{"formula": "β-NaFeO2-type MgSiN2", "case": "neutral Mg interstitial, 32-atom simulation cell, with respect to the elemental phases", "xc": "PBE+D3", "remark": "doubtful: it includes the strain energy of another functional's geometry", "energy of formation [eV]": 7.00}
{"formula": "ordered MoS0.5Se1.5", "sg": "P-6m2", "case": "neutral Se-on-Mo antisite defect (site 2 of 3), 36-atom simulation cell, with respect to the elemental phases", "xc": "BLYP", "remark": "doubtful: it includes the strain energy of another functional's geometry", "energy of formation [eV]": 5.99}